{"compound": "cubic SrHfO3", "space_group": "Pm-3m", "method": "PBEsol", "cell volume per atom [Å³ per atom]": 13.7}
{"compound": "Cd₃F₂Br₄", "space_group": "I4/mmm, tetragonal", "method": "PBEsol", "lattice parameter a [Å]": 7.917, "c-axis lattice parameter [Å]": 8.469, "crystal density [g/cm3]": 4.348, "mean NN distance [Å]": 2.410, "separation of the closest pair of atoms [Å]": 2.117}
{"compound": "Bi₃SbSe₂Te₄", "space_group": "Cm, monoclinic", "system": "free-standing 2D crystal, 1 ML", "method": "HSEsol", "computed smallest direct gap [eV]": 1.565}
{"compound": "Mg₂CdZn₂CuO₆", "space_group": "Cm, monoclinic", "method": "MACE-MPA-0 (machine-learned potential)", "ΔHf [eV atom⁻¹]": -1.70}
{"compound": "magnesium hafnate", "space_group": "R3̄, rhombohedral", "method": "MACE-MPA-0 (machine-learned potential)", "bulk modulus K [GPa]": 143}
{"compound": "Si₃GeAs₄O₂", "space_group": "P1, triclinic", "method": "PBE", "remark": "doubtful: it includes the strain energy of another functional's geometry", "Si₂As₂O–Ge₂As₂O mixing energy (Cmc21 endmembers as reference) [meV atom⁻¹]": -3.126}
{"compound": "wurtzite InN", "space_group": "P63mc", "system": "S substituting for N, 1 in 18", "method": "SevenNet-l3i5 (machine-learned potential)", "substitutional energy [eV]": -0.75}
{"compound": "SrCaN", "space_group": "P2/m", "system": "(110) surface, 12.6 Å film", "method": "PET-OMat-S (machine-learned potential)", "surface energy σ [J/m²]": 0.37}
{"compound": "In₆TeSe₃S₂", "system": "free-standing 2D crystal", "method": "HSE06@PBE", "computed band gap [eV]": 2.42}
{"compound": "Ba₃Zn₂As₄", "space_group": "C2/m, monoclinic", "method": "PBE", "ΔHf [eV atom⁻¹]": -0.86}
{"compound": "platinum(IV) sulfide", "system": "neutral S-on-Pt antisite in a sheet, with +2% equibiaxial in-plane strain applied to a 36-atom cell", "method": "HSE06", "valence band maximum below the vacuum level [eV]": 6.12}
{"compound": "BaPbZrNbO₆", "space_group": "I4/mmm, tetragonal", "method": "PBEsol", "ΔHf [eV atom⁻¹]": -2.72}